At the optB88-vdW//rev-vdW-DF2 level, dissociation of adsorbed CH3N(CH3)CH2CHN(CH2)CH3 into CH3N(CH3)CH2CHN(CH2)CH2* and H* on Si-terminated NiSi2(111) (remark: not checked against measurements) shows a ΔE_rxn (species adsorbed separately) of -0.32 eV.
According to optB88-vdW//rev-vdW-DF2, the reaction CCHCHCHCHC* → CCHCHCCHC* + H* on Ru(0001) (remark: not checked against measurements) has a ΔE_rxn (species adsorbed separately) of -0.17 eV.
According to rev-vdW-DF2, the elementary step Si(CH3)3(OH)* + * → Si(CH3)3* + OH* on Mo(110) (remark: not checked against measurements) has a ΔE_rxn (species adsorbed separately) of -0.76 eV.
According to rev-vdW-DF2//r²SCAN+rVV10, the etch step F2(g) → F (on a further Si and a further Si) + F (on the site's own Si), with the surface's Si-Si parted (the first reaction of F2 near the Si-Si dimer bond of (*Ge)2(*SiH)SiH; Ge in place of two of the site's Si neighbours) on silicon (100)-(2×1) with a single hydrogen on each dimer atom (1.18 nm² cell) (remark: not checked against measurements) has a reaction energy from the separated reactants to the product of -5.91 eV.
According to HSE06-D3(BJ)//r²SCAN+rVV10, the reaction Ga (adatom) + In (top layer) → Ga (top layer) + In (adatom) (an adatom's exchange into the top layer) on clean InP(110) surface (1.47 nm² cell) (remark: not checked against measurements) has a ΔE_rxn of -0.43 eV and a reaction energy into the product at the optimal site identified of -0.52 eV.
According to rev-vdW-DF2//r²SCAN+rVV10, the etch step *NbCl + *Cl → NbCl2(g) (the Nb is an adatom, and takes Cl from the terrace) on Nb(110) with 0.8 Cl per nm² on its terrace (1.23 nm² cell) (remark: not checked against measurements; its electronic state is in doubt) has a ΔE_rxn (to adsorbed products) of 0.06 eV.
According to RPBE//rev-vdW-DF2, the reaction Si3H8* → SiH3SiH2* + SiH3* on Si-terminated ZrSi2(021) (axes c < a < b) (remark: not checked against measurements; a pose with a barely broken bond is lower) has a ΔE_rxn (species adsorbed separately) of -1.59 eV.
According to r²SCAN+rVV10//rev-vdW-DF2, dissociation of adsorbed SiI3CH3 into SiI2CH3* and I* on Si-terminated TaSi2(10-12) (remark: not checked against measurements; the surface itself rearranges) has a ΔE_rxn (species adsorbed separately) of -1.49 eV.
At the HSE06-D3(BJ)//r²SCAN+rVV10 level, the ligand transfer F* + Al(CH3)3 → CH3* + AlF(CH3)2, which hands CH3 to a top Ga atom (originally bonded to 3 F and 2 O; already with 1 CH3 in place of as many F) on fluorinated β-phase Ga2O3(010) with 11.6 F per square nanometre (1.37 nm² cell) (remark: not checked against measurements; the surface is metastable, as it has a lower form) shows a ΔE_rxn (separated reactants → separated products) of 0.41 eV and a reaction energy from the separated reactants to the separated products, in the surface's lowest form found of 0.19 eV.
At the RPBE//rev-vdW-DF2 level, the reaction Mo(NH3)Cl3* → Mo(HCl)(NH2)Cl2* on Mo/N-terminated β-Mo2N(001) (remark: this method puts whole depositions too far uphill) shows a ΔE_rxn (species adsorbed separately) of 1.26 eV.
At the optB88-vdW//r²SCAN+rVV10 level, the reaction [C2H2N3]* + Ru(tmm)(CO)3 → [C2H2N3]Ru(tmm)(CO)2* + CO (Ru(tmm)(CO)3 = tricarbonyl(trimethylenemethane)ruthenium) at a full inhibitor layer of 1,2,4-triazole (bound by triazole + NH2* → C2H2N3* + NH3; 3.4 per nm²), less one molecule per cell, on amorphous Si3N4 with 4.3 NH2 and 4.3 NH per nm² (1.16 nm² cell) (remark: not checked against measurements; its edge-sharing tetrahedra may be unusually reactive; one patch of a glass that a learned potential made; the slab has a lower form) shows a reaction energy from the separated reactants to the adsorbed products of -0.01 eV.
According to HSE06-D3(BJ)//r²SCAN+rVV10, the reaction O-H* + Ru(cymene)(chd) → O-Ru(chd)(cymene·H)* (Ru(cymene)(chd) = (1,3-cyclohexadiene)(p-cymene)ruthenium) at a full inhibitor layer of acetic acid (bound by AcOH + OH* → C2H3O2* + H2O; 0.7 per nm²) on SiOCH, modeled as methylated amorphous SiO2 with 2.8 Si-CH3 and 1.4 OH per nm² (1.45 nm² cell) (remark: not checked against measurements; one patch of a glass that a learned potential made; the slab may have a lower form) has a reaction energy from the separated reactants to the adsorbed products of 0.72 eV.
According to RPBE//rev-vdW-DF2, H2O2* → 2 OH* on CH3C-precovered Rh(111) (6.0 CH3C/nm²) (1.01 nm² cell) (remark: not checked against measurements) has a ΔE_rxn (species adsorbed separately) of -2.14 eV.
At the r²SCAN+rVV10//rev-vdW-DF2 level, the elementary step cyclo[CH2CH2CH2CH2CH]* → cyclo[CH2CH2CH2CHCH]* + H* on the Al/Rh-terminated RhAl(110) surface (remark: not checked against measurements) shows a ΔE_rxn (species adsorbed separately) of -0.78 eV.
According to RPBE//rev-vdW-DF2, the reaction SiHCl3* → SiCl3* + H* on Ni/Si-terminated NiSi(111) (remark: not checked against measurements) has a ΔE_rxn (species adsorbed separately) of -1.14 eV.
At the RPBE//rev-vdW-DF2 level, decomposition of adsorbed CH3NH to adsorbed CH3 and adsorbed NH on Co/Si-terminated CoSi(100) (remark: not checked against measurements) shows a ΔE_rxn (species adsorbed separately) of 0.32 eV.